- (100)-oriented rock-salt lead monosulfide surface: DFT (r2SCAN) surface formation energy 0.2 J m-2
- ZnIn2SnO6 (space group Ibca), carriers: electrons: HSE06 with spin-orbit coupling where it matters, at 300 K HSE06 electron DOS mass 0.24 m0
- NpRuGa2 (space group #11): DFT (r2SCAN) mass density 10.95 g/cc, energy above the convex hull of competing phases -59 meV/atom, E_coh 4.64 eV/atom, density of states at the Fermi energy 0.57 per eV per atom
- dihafnium nitride (space group #58), non-spin-polarized: DFT (r2SCAN) mass density 13.41 g/cc, E_coh 7.19 eV/atom, density of states at the Fermi energy 0.375 per eV per atom
- GeSiS4 (space group P21/c), (100) surface: DFT (r2SCAN) E_vac − E_VBM 6.7 eV
- Hf2Ge (space group #140): DFT (r2SCAN) (remark: −2.72 eV on another face) Ead of F using r²SCAN -3.206 eV
- (114)-oriented Au6InAl2 surface (space group #139): r²SCAN+rVV10 surface formation energy 1.1 J m-2
- ScRuH3 (space group #221): r²SCAN+rVV10 enthalpy of formation -0.4 eV/atom